gaseous SnMe(NMe2)3, name: tris(dimethylamido)(methyl)tin | binary-encounter-Bethe (BEB) theory on G0W0 levels//ωB97X-D3(BJ) (remark: this method missed its lab check) | maximum total electron ionization cross section σ_max 33.9 Å²
gaseous Si(allyl)Cl3, name: (allyl)trichlorosilane | binary-encounter-Bethe (BEB) theory on Hartree-Fock orbitals with an ωB97M-V threshold (remark: this method missed its lab check) | maximum total electron ionization cross section σ_max 18.3 Å²
gaseous C2H5Cl, name: chloroethane | binary-encounter-Bethe (BEB) theory on G0W0 levels//ωB97X-D3(BJ) (remark: this method missed its lab check) | maximum total electron ionization cross section σ_max 9.40 Å²
gaseous WOCl4(NHMe2), name: tetrachloro(dimethylamine)oxotungsten | binary-encounter-Bethe (BEB) theory on G0W0 levels//ωB97X-D3(BJ) (remark: not checked against measurements) | maximum total electron ionization cross section σ_max 28.3 Å² | electron kinetic energy at the ionisation cross-section peak (E_peak) 73 eV
gaseous YCp2H, name: bis(cyclopentadienyl)hydridoyttrium | binary-encounter-Bethe (BEB) theory on G0W0 levels//ωB97X-D3(BJ) (remark: not checked against measurements) | maximum total electron ionization cross section σ_max 29.4 Å² | electron kinetic energy at the ionisation cross-section peak (E_peak) 69 eV
gaseous RuO(OH), name: hydroxooxoruthenium | binary-encounter-Bethe (BEB) theory on G0W0 levels//ωB97X-D3(BJ) (remark: not checked against measurements; a ground state's spin is unsure) | maximum total electron ionization cross section σ_max 9.63 Å² | electron kinetic energy at the ionisation cross-section peak (E_peak) 84 eV
gaseous IBr, name: iodine monobromide | binary-encounter-Bethe (BEB) theory on Hartree-Fock orbitals with an ωB97M-V threshold (remark: this method missed its lab check) | maximum total electron ionization cross section σ_max 9.35 Å²
gaseous AlCpH, name: (cyclopentadienyl)hydridoaluminium | binary-encounter-Bethe (BEB) theory on Hartree-Fock orbitals with an ωB97M-V threshold (remark: this method missed its lab check) | maximum total electron ionization cross section σ_max 14.6 Å²